Calculated properties

bare m-ZrO$_2$($\bar{1}$11), reaction HfCl4 → HfCl3* + Cl* (dissociative adsorption), A = 1.33 nm² per surface cell
functional: r2SCAN+rVV10
Bader charge of the reacting Zr atom at the transition state: 2.70 e
Bader charge of the reacting O atom at the transition state: -1.28 e
Bader charge of the reacting Hf atom at the transition state: 2.55 e
Bader charge of the reacting Cl atom at the transition state: -0.70 e

α-cristobalite SiO2(101) with 4.9 single silanols per nm², reaction O-ZrCl3* + H → O-ZrCl2* + HCl (ligand's removal by a hydrogen atom; following O-H* + ZrCl4 → O-ZrCl3* + HCl; the grafted Zr is bonded to one O and one OH of the surface), 1.63 nm² cell
functional: r2SCAN+rVV10
remark: charges from the smooth valence density
Bader charge on the reacting Zr atom in the transition state: 2.40 e
Bader charge on the reacting Cl atom in the transition state: -0.52 e
Bader charge on the reacting H atom in the transition state: 0.05 e

bare W(110), reaction ZrCl4 → ZrCl3* + Cl* at a full inhibitor layer of (dimethylamino)trimethylsilane (bound by SiMe3(NMe2) → SiC5H14N* + ½ H2; 2.0 per nm²), 1.48 nm² cell
functional: r2SCAN+rVV10
remark: an unconfirmed saddle; the inhibitors move aside, over an unknown barrier
Bader charge of the reacting Zr atom at the transition state: 1.73 e
Bader charge of the reacting Cl atom at the transition state: -0.69 e

β-ZrF4(100), ligand transfer F* + HCl → Cl* + HF, which hands Cl to a top Zr atom (originally bonded to 6 F), 1.54 nm² cell
functional: r2SCAN+rVV10
Bader charge of the reacting Zr atom at the transition state: 2.87 e
Bader charge of the reacting F atom at the transition state: -0.70 e
Bader charge of the reacting H atom at the transition state: 0.54 e
Bader charge of the reacting Cl atom at the transition state: -0.49 e